- Au2Pd9Fe in P4/mmm, no. 123: r²SCAN + spin-orbit coupling iron orbital moment m_orb for S ∥ c 0.060 Bohr magnetons, Fe orbital magnetic moment (spin quantization axis along a) 0.063 Bohr magnetons
- Ti3CoC in Cmcm: r²SCAN + spin-orbit coupling magneto-crystalline anisotropy energy density K_MCA 0.028 MJ/m³, E_MAE 0.011 meV per magnetic atom
- Pt2PdMg in P4/mmm, no. 123: DFT (r2SCAN) principal component of the electric field gradient at the platinum site -8.68 ×10²¹ V/m², η of the EFG at Pt 0.69
- Nd(SO4)(OH) in P21/c, interstitial O: r²SCAN with HSE06 band edges (remark: 4f levels left out) (0/2-) transition level above the valence band 3.35 eV, (0/2-) transition level below the conduction band 4.03 eV
- CoK2Te3O12 in R-3m, no. 166: DFT (r2SCAN) dNN(Co–O) 1.86 Å, dNN(Te–O) 1.88 Å, dNN(K–O) 2.96 Å
- Hf2BaO5 in C2/m, no. 12, manganese substituting for hafnium, site 4i at 0.46 0 0.29: r²SCAN with HSE06 band edges (remark: further charges may be stable) (-/2-) double acceptor level above the valence band 3.37 eV, (-/2-) double acceptor level below the conduction band 1.74 eV
- FeCr8 in I4/mmm, no. 139: r²SCAN + spin-orbit coupling magneto-crystalline anisotropy energy density K_MCA -0.055 MJ/m³, E_MAE -0.0049 meV per magnetic atom
- orthorhombic perovskite-type YAlO3(010)–W(110) interface: r²SCAN+rVV10 with HSE06 band edges Schottky barrier to the conduction band 3.60 eV
- Zn2AuPt in Pmm2, no. 25: DFT (r2SCAN) principal component of the electric field gradient at the platinum site -13.6 ×10²¹ V/m², η of the EFG at Pt 0.10, principal component of the electric field gradient at the gold site -3.65 ×10²¹ V/m², η of the EFG at Au 0.83, modulus of the gold nuclear quadrupole coupling e²Qq/h 48.3 MHz, highest ν_NQR(Au) 26.8 MHz
- Zn5Au4Ca2 in Fmmm, no. 69: DFT (r2SCAN) principal component of the electric field gradient at the gold site -14.6 ×10²¹ V/m², η of the EFG at Au 0.19
- zinc-blende GaAs in F-43m, no. 216, platinum in an interstitial position: hybrid DFT (HSE06) (remark: further charges may be stable) ZPL position for electron capture by a center of charge +1 1.13 eV, Franck–Condon relaxation energy on electron trapping by the +1 charge state 0.19 eV, mean phonon energy ħω for electron capture at q = +1 21 meV, PL band maximum ħω_max for radiative capture of a CBM electron in charge state +1 0.93 eV, emission FWHM at 300 K for electron capture in charge state +1 0.24 eV
- LiZn(CO3)(OH) in Pmn21, no. 31, at 300 K: DFT (r2SCAN) median group velocity vg of the heat carriers in the direction of maximum thermal conductivity 2.5 km/s
- Hf4Co2IrCu in R-3m: DFT (r2SCAN) modulus of the iridium nuclear quadrupole coupling e²Qq/h 30.4 MHz, highest ν_NQR(Ir) 15.2 MHz
- Al7Au3Gd in R-3c, no. 167: DFT (r2SCAN) principal component of the electric field gradient at the gold site -6.18 ×10²¹ V/m², η of the EFG at Au 0.86
- PdSe2O5 in C2/c, Mn on Pd's site, in equilibrium with the phases into which the crystal would decompose: r²SCAN+rVV10 with HSE06 band edges formation energy (EF = Eg/2) 1.42 eV
- Pt8Ru in I4/mmm, no. 139: DFT (r2SCAN) Curie-Weiss temperature θCW 303 K
- chalcopyrite MgGeAs2(001) on a cubic CdS(100) substrate: r²SCAN+rVV10 with dielectric-dependent hybrid r²SCAN band edges (remark: not checked against measurements) conduction band offset Ec(MgGeAs2) − Ec(CdS) 0.23 eV
- W2Zn2SrBa3O12 in R3m, no. 160, lanthanum substituting for barium, site 3a at 0 0 0.5, in the growth that favours it most: r²SCAN with HSE06 band edges (remark: further charges may be stable) formation energy (EF = Eg/2) -0.79 eV
- InAu6Ca2 in P-3m1, no. 164: DFT (r2SCAN) modulus of the gold nuclear quadrupole coupling e²Qq/h 118 MHz, highest ν_NQR(Au) 59.3 MHz
- Cr2PtO8 in C2/m, no. 12: r²SCAN+rVV10 and r²SCAN polaron mass for electrons 1.5 m₀, polaron-renormalised hole mass 3.1 m₀
- ReEuH9 in P63/mmc, no. 194: r²SCAN + spin-orbit coupling europium orbital moment m_orb for S ∥ c -0.008 Bohr magnetons, Eu orbital magnetic moment (spin quantization axis along a) -0.022 Bohr magnetons
- HgC2NH2I2 in P-1, no. 2: r²SCAN+rVV10 principal component of the electric field gradient at the mercury site -42.7 ×10²¹ V/m², η of the EFG at Hg 0.68, modulus of the mercury nuclear quadrupole coupling e²Qq/h 399 MHz, highest ν_NQR(Hg) 215 MHz
- Zn3InAlO6 in R3m: r²SCAN + spin-orbit coupling undoped a-axis Seebeck coefficient at 900 K -789 μV/K, thermoelectric power of the undoped crystal parallel to the c axis at 900 K -1063 μV/K
- PtSi3P2 in P1, no. 1, vacant phosphorus site, site 1a at 0.94 0.56 0.6: hybrid DFT (HSE06) (+/0) donor level above the valence band 0.27 eV, (+/0) donor level below the conduction band 0.74 eV, (0/-) acceptor level above the valence band 0.47 eV, (0/-) acceptor level below the conduction band 0.55 eV
- 1:2 ordered perovskite Ta2ZnBa3O9, holes: HSE06 + spin-orbit coupling Seebeck coefficient S at T = 900 K and doping concentration 1e+18 cm⁻³ 862 μV/K, Seebeck coefficient S at T = 900 K and doping concentration 1e+19 cm⁻³ 664 μV/K, Seebeck coefficient S at T = 900 K and doping concentration 1e+20 cm⁻³ 465 μV/K, Seebeck coefficient S at T = 900 K and doping concentration 1e+21 cm⁻³ 267 μV/K
- Sn2Au2Ca3 in C2/m, no. 12, gold-197 Mössbauer spectra: DFT (r2SCAN) gold quadrupole splitting Δ 4.78 mm/s, principal component of the electric field gradient at the gold site 43.8 ×10²¹ V/m², η of the EFG at Au 0.43
- Bi4Te3Se3 in Cm, holes: HSE06 + spin-orbit coupling Seebeck coefficient S at T = 600 K and doping concentration 1e+21 cm⁻³ 54 μV/K
- Ba5B4O10F2 in C2/c, no. 15, at 300 K: DFT (r2SCAN) phonon frequency below which 90% of the heat is carried 144 cm-1
- PuRhInO6 in P-31c, no. 163: DFT (r2SCAN) calculated electronic band gap Eg with SOC included 0.43 eV
- AlMnCu2Se4 in I-4, no. 82: r²SCAN + spin-orbit coupling manganese orbital moment m_orb for S ∥ c 0.015 Bohr magnetons, Mn orbital magnetic moment (spin quantization axis along a) 0.017 Bohr magnetons
- UCe2Na2S6 in C2/m, no. 12: r²SCAN+rVV10 magnetisation μ0M 0.16 T
- Ti2Mn3Sb2 in R3m: r²SCAN + spin-orbit coupling magneto-crystalline anisotropy energy density K_MCA -0.066 MJ/m³, E_MAE -0.010 meV per magnetic atom